First-principles data

Task: estimate the r2SCAN+rVV10 result for the reaction Ti-O + NH3 → Ti-NH2 + H-O of one molecule with one Ti-O bond in non-crystalline TiO$_2$ (single representative site in the absence of the molecule, bond length 1.82 Å, bond angle 146° at O, nearest neighbors 5 O for the attacked Ti and 2 Ti for the leaving O) (remark: a learned potential made the glass).
Answer: q$_{Bader}$(attacked Ti) 2.27 e and QTAIM charge of the leaving O atom -1.11 e